Computed values

| formula | space group | case | functional | remark | result |
|---|---|---|---|---|---|
| monoclinic In₃TeSeS | Cm | at 3 GPa | PBE+D3(BJ) | - | volume 27.9 Å³/atom |
| NiGeSe<sub>2</sub> | P4mm | on the lattice of PbGeSe2 | optB86b-vdW | - | computed energy gap 0.00 eV |
| TaNbO<sub>5</sub> | Pmm2 | +1.12% shear strain between [100] and [001] | r2SCAN | - | computed energy gap 2.44 eV |
| HfZrTaNb2N5 | Imm2 | +1.2% shear strain between [001] and [100] | PET-OMat-S (machine-learned potential) | - | energy relative to the unstrained structure 1.014 meV per atom; shearing stress 2.330 GPa |
| Co<sub>3</sub>Pt<sub>3</sub>Al<sub>2</sub> | Fmmm | no spin | LDA | doubtful: it includes the strain energy of another functional's geometry | energy relative to the ferromagnetically initialized state 17.30 meV per Co atom |
| Hf4Ti3C3N4 | I4mm | - | PET-OMat-S (machine-learned potential) | - | shear modulus (VRH average) 166.8 GPa; Young's modulus E in the Hill approximation 408.4 GPa; elastic constant C<sub>11</sub> 453.0 GPa; elastic constant C<sub>12</sub> 152.4 GPa; elastic constant C<sub>13</sub> 115.8 GPa; elastic constant C<sub>33</sub> 548.7 GPa |
| PtNiGeSi | P2<sub>1</sub>/m | -1.5% uniaxial strain along [010] | AM05 | - | computed energy gap 0.00 eV |
| W<sub>2</sub>MoGe<sub>2</sub>Si<sub>4</sub> | Cm | -1.5% uniaxial strain along [010] | PBEsol | - | density of electronic states g(E) within roughly 0.2 eV on either side of the Fermi level 0.141 states/eV per atom; energy relative to the unstrained structure 3.597 meV per atom; σ (uniaxial, tension positive) -5.522 GPa |